First-principles data

compound & symmetry & case & functional & result \\
\hline
alpha-Sr$_{3}$P$_{2}$O$_{8}$ & - & +2% uniaxial strain along [11-20], other dimensions held & PBEsol & direction-averaged hole mass m$_{h}$ (harmonic mean) 2.030 m₀; total energy per atom referenced to zero strain 2.123 meV per atom; axial stress under uniaxial loading (tensile positive) 2.745 GPa \\
ordered HgS$_{0.5}$Te$_{0.5}$ & P-4m2 & +1.5% uniaxial strain along [001], other dimensions held & PET-OMAD-S+D3(BJ) (machine-learned potential) & total energy per atom referenced to zero strain 1.322 meV per atom; axial stress under uniaxial loading (tensile positive) 0.959 GPa \\